{"compound": "CaMg₆Y", "space_group": "P4/mmm, #123", "system": "neutral antisite Y on the Ca sublattice, 32-atom supercell", "method": "HSE06 hybrid DFT", "average DOS within approximately ±0.4 eV of the Fermi level [states/eV per atom]": 0.586}